Simulation summary

When W substituting for Al at the Σ9 (221)[1-10] symmetric tilt grain boundary in CsCl-type RuAl (3.75 solute atoms per nm²) is calculated with DFT (r2SCAN) (remark: the solute's site lies off the boundary plane), the shortest tungsten-ruthenium distance is 2.51 Å, the shortest tungsten-aluminum distance is 2.83 Å, the Bader-analysis charge state of the tungsten solute (negative = electrons gained) is 0.78 e and the expansion normal to the boundary relative to the clean boundary is 0.13 Å.